Simulation summary

1. Mg2Ga [P-62c], r2SCAN structure: r2SCAN meta-GGA ballistic conductance per area (across the (0001) plane) 0.432 ×10¹⁵ S/m², ballistic conductance per area (across the (10-10) plane) 0.304 ×10¹⁵ S/m², ballistic conductance per area (across the (11-20) plane) 0.303 ×10¹⁵ S/m², ballistic conductance per area (across the (10-11) plane) 0.395 ×10¹⁵ S/m²
2. tetragonal ZrNi2Si2 [I4/mmm, tetragonal]: LAK (remark: not checked against measurements) ballistic conductance per area (across the (001) plane) 0.904 ×10¹⁵ S/m², ballistic conductance per area (across the (100) plane) 0.694 ×10¹⁵ S/m², ballistic conductance per area (across the (110) plane) 0.663 ×10¹⁵ S/m², ballistic conductance per area (across the (101) plane) 0.741 ×10¹⁵ S/m², ballistic conductance per area (across the (111) plane) 0.675 ×10¹⁵ S/m², ballistic conductance per area (mean over all planes) 0.769 ×10¹⁵ S/m²
3. LiIrB [Fddd], r2SCAN structure, axes a < b < c: DFT (PBEsol) ballistic conductance per area (across the (001) plane) 0.0943 ×10¹⁵ S/m², ballistic conductance per area (across the (100) plane) 0.125 ×10¹⁵ S/m², ballistic conductance per area (across the (010) plane) 0.155 ×10¹⁵ S/m², ballistic conductance per area (across the (110) plane) 0.142 ×10¹⁵ S/m², ballistic conductance per area (across the (101) plane) 0.129 ×10¹⁵ S/m², ballistic conductance per area (across the (011) plane) 0.140 ×10¹⁵ S/m²
4. orthorhombic Pt2Al [Pmma, orthorhombic], r2SCAN-optimized geometry with lattice parameters b < c < a: DFT (PBEsol) ballistic conductance per area (across the (111) plane) 0.148 ×10¹⁵ S/m²
5. trigonal SrAl2Si2 [P-3m1, trigonal], crystal structure from r2SCAN: HSE06 hybrid DFT (remark: its Fermi surface is small, so slight doping could change this greatly) ballistic conductance per area (across the (0001) plane) 0.0119 ×10¹⁵ S/m², ballistic conductance per area (across the (10-10) plane) 0.0220 ×10¹⁵ S/m², ballistic conductance per area (across the (11-20) plane) 0.0223 ×10¹⁵ S/m², ballistic conductance per area (across the (10-11) plane) 0.0207 ×10¹⁵ S/m²
6. cubic MgAg2Zn [Fm-3m, cubic]: LAK (remark: not checked against measurements) ballistic conductance per area (across the (001) plane) 0.852 ×10¹⁵ S/m², ballistic conductance per area (across the (110) plane) 0.836 ×10¹⁵ S/m², ballistic conductance per area (across the (111) plane) 0.877 ×10¹⁵ S/m², ballistic conductance per area (mean over all planes) 0.854 ×10¹⁵ S/m²
7. hexagonal SrGaGe [P63/mmc, hexagonal], crystal structure from r2SCAN: r2SCAN with spin–orbit coupling ballistic conductance per area (across the (0001) plane) 0.312 ×10¹⁵ S/m², ballistic conductance per area (across the (10-10) plane) 0.223 ×10¹⁵ S/m², ballistic conductance per area (across the (11-20) plane) 0.223 ×10¹⁵ S/m², ballistic conductance per area (across the (10-11) plane) 0.231 ×10¹⁵ S/m²
8. Td-NbIrTe4 [Pmn21, orthorhombic], structure optimized with r2SCAN, axes chosen so that c > b > a: r2SCAN with spin–orbit coupling (remark: without dispersion, so weakly bound layers or chains may lie too far apart; its Fermi surface is small, so slight doping could change this greatly) ballistic conductance per area (across the (001) plane) 0.0266 ×10¹⁵ S/m², ballistic conductance per area (across the (100) plane) 0.0602 ×10¹⁵ S/m², ballistic conductance per area (across the (010) plane) 0.0158 ×10¹⁵ S/m², ballistic conductance per area (across the (110) plane) 0.0578 ×10¹⁵ S/m², ballistic conductance per area (across the (101) plane) 0.0590 ×10¹⁵ S/m², ballistic conductance per area (across the (011) plane) 0.0228 ×10¹⁵ S/m²
9. hexagonal LaMgGa [P-62m, hexagonal], crystal structure from r2SCAN: LAK ballistic conductance per area (across the (0001) plane) 0.0676 ×10¹⁵ S/m², ballistic conductance per area (across the (10-10) plane) 0.0398 ×10¹⁵ S/m², ballistic conductance per area (across the (11-20) plane) 0.0399 ×10¹⁵ S/m², ballistic conductance per area (across the (10-11) plane) 0.0629 ×10¹⁵ S/m²
10. Ba2Nb5O9 [P4/mmm], r2SCAN structure: DFT (PBEsol) ballistic conductance per area (across the (001) plane) 0.0884 ×10¹⁵ S/m², ballistic conductance per area (across the (100) plane) 0.333 ×10¹⁵ S/m², ballistic conductance per area (across the (110) plane) 0.307 ×10¹⁵ S/m², ballistic conductance per area (across the (101) plane) 0.316 ×10¹⁵ S/m², ballistic conductance per area (across the (111) plane) 0.301 ×10¹⁵ S/m²
11. CaAg [Cmcm], r2SCAN structure, axes a < c < b: LAK ballistic conductance per area (across the (111) plane) 0.594 ×10¹⁵ S/m²
12. In [I4/mmm]: r2SCAN (VASP) (remark: not checked against measurements) ballistic conductance per area (across the (001) plane) 1.07 ×10¹⁵ S/m², ballistic conductance per area (across the (100) plane) 0.956 ×10¹⁵ S/m², ballistic conductance per area (across the (110) plane) 1.02 ×10¹⁵ S/m², ballistic conductance per area (across the (101) plane) 1.01 ×10¹⁵ S/m², ballistic conductance per area (across the (111) plane) 1.01 ×10¹⁵ S/m², ballistic conductance per area (mean over all planes) 1.01 ×10¹⁵ S/m²